GaN in the flat-layer P6_3/mmc-type hexagonal structure (planarity imposed), with Zn on 16.7% and Ti on 16.7% of cation sites, no applied stress, one SQS realization with cell contents Ga32Zn8Ti8N48
functional: DFT-PBEsol
remark: not checked against measurements
lattice parameter a: 3.346 Å
c: 4.621 Å

Si-substituted GaN in the rocksalt structure (cation-site occupancy: 6.25% Si, 2.08% compensating vacancies), no applied stress, one SQS realization with cell contents Ga44Si3N48
functional: DFT-r2SCAN
remark: not checked against measurements
lattice parameter a: 4.201 Å